[HSE06 on r2SCAN geometries] non-crystalline InGaZnO₄, In atom (with a share of the trapped electrons; neighbours O at 2.07, 2.19, 2.37, 2.37 and 2.46 Å; nearest metal Zn at 2.71 Å; 2.0 Å from the defect) at an O vacancy (charge 0; the missing O was bonded to 1 In and 3 Zn; nearest metals Zn at 1.7 Å, Zn at 1.9 Å, In at 2.0 Å, Zn at 2.5 Å and Ga at 3.5 Å) (remark: such values missed their lab check, which had only other elements; a learned potential made the glass; it may ionize in a larger cell): ¹¹⁵In quadrupolar coupling constant C_Q = -337 MHz, asymmetry parameter of the nuclear quadrupole interaction = 0.74